Calculated properties

HSE06 ΔSCF on r2SCAN geometries run on amorphous In-Ga-Zn oxide (In:Ga:Zn = 1:1:4), hydroxyl's O at interstitial H (charge -1; with two electrons trapped on metals) (remark: a learned potential made the glass; most sites may ionize in a larger cell; some sites aren't minima in HSE06; some sites include a lasting rearrangement of the glass; most sites are probably less stable than at charge +1) finished: 1-standard-deviation spread of the O 1s XPS chemical shift over 26 sites = 0.56 eV